First-principles data

According to PET-OMat-S (machine-learned potential), cubic Cu1 Ga1 Mn2 in F-43m, cubic has a wavenumber of the lowest-lying optical phonon at the Brillouin zone centre (negative if imaginary) of 158.3 1/cm.

At the PET-OMat-S (machine-learned potential) level, Lu4CuIn3 in P4/mmm shows a wavenumber of the lowest-lying optical phonon at the Brillouin zone centre (negative if imaginary) of 41.75 1/cm.

At the GGA-PBEsol level, TaNbInC in P-3m1 shows a wavenumber of the lowest-lying optical phonon at the Brillouin zone centre (negative if imaginary) of 61.61 1/cm.

At the GGA-PBEsol level, orthorhombic In1 V3 in Cmcm, orthorhombic shows a wavenumber of the lowest-lying optical phonon at the Brillouin zone centre (negative if imaginary) of 81.33 1/cm.